DFT results

rutile-phase GeO2 (space group P42/mnm) with 4.17% of the Ge atoms replaced by Mo (1.5×10²¹ cm⁻³), periodic array of neutral dopants, at the undoped r2SCAN lattice, no spin-orbit coupling | r²SCAN (remark: not checked against measurements) | calculated mean energy of the lowest spin-majority Mo d level within the gap, measured from the valence-band maximum 0.99 eV | calculated bottom of the lowest majority-spin Mo d level in the gap (above the valence band edge) 0.98 eV | calculated upper edge of the lowest majority-spin Mo d impurity band in the gap above the valence band edge 1.00 eV | occupancy of the lowest-lying majority-spin Mo d gap state 100 % | share on Mo of the lowest majority-spin Mo d level in the gap 79 %